DFT results

## magnesium hafnate (MgHfO₃) [R3c], neutral vacancy on the hafnium sublattice (V_Hf), simulation box of 40 atoms
revTPSS results
remark: doubtful: the moment doesn't fit the electron count, so bands are partly filled on this k-mesh
net spin magnetic moment per cell: 2.913 μ_B
maximum site-projected spin moment: 0.582 μ_B

## Nb2WCN2 [P3m1]
PET-OMAD-S (machine-learned potential) results
bulk modulus K: 319 GPa

## GeSiN₂O [P2₁]
r2SCAN+D3(BJ)-ATM results
formation enthalpy: -1.3 eV per atom

## TaWMo2 [Fm-3m], (110) surface, 9.1 Å film
EAM (force field) results
surface energy: 2.3 J m⁻²

## cubic lead fluoride(111), 6.8 Å thick film
optB88-vdW results
electron affinity (EA): 2.3 eV

## ZnCd₂Hg₃S₃Te₃(010) [Cm], 6.5 Å thick film
Stillinger-Weber (force field) results
surface energy: 0.6 J m⁻²

## SiSn(11-20) [P6₃/mmc], 3.8 Å thick film
PBE results
calculated band gap E_g: 0.0 eV

## MnNi₂, (110) film, thickness ~8 Å, Li replacing the outermost Ni atoms
PBE results
mean nearest-neighbor separation: 2.466 Å
thickness excluding van der Waals radii: 5.780 Å
distance from a substituted site to the nearest host atom in the film: 2.537 Å